Q: What does GGA-PBEsol give for a Te_{Se} center (6-fold site) in Bi2Se (space group P-3m1) (substitution level 1/12)?
A: The substitution energy is 0.33 eV.